According to a learned potential (on structures that it relaxed and DFT didn't), CaYPd6 (space group Pmma) (ion: H, by: interstitial, directions: 1) has a MLFF-predicted migration energy Em of H_i along the easiest route of 0.49 eV.

According to a learned potential (on structures that it relaxed and DFT didn't), MoGaAl4 (space group C222_1) (ion: H, by: interstitial, directions: 1) has a MLFF-predicted migration energy Em of H_i along the easiest route of 0.55 eV.